DFT results

TiW2NbC4 (Pmm2)
functional: SCAN
average volume per atom: 10.7 Å³ per atom

Cr<sub>2</sub>FeRuN (P4/mmm), -1% biaxial strain parallel to (110)
functional: PET-OMat-S (machine-learned potential)
average volume per atom: 10.6 Å³ per atom

ordered CdSe<sub>0.5</sub>Te<sub>0.5</sub> (P-4m2)
functional: DFT-LDA
average volume per atom: 30.2 Å³ per atom

ordered Sn<sub>0.5</sub>Si<sub>0.5</sub>O<sub>2</sub> (P2), +0.8% biaxial strain parallel to (100)
functional: PBE+D3(BJ)
average volume per atom: 13.9 Å³ per atom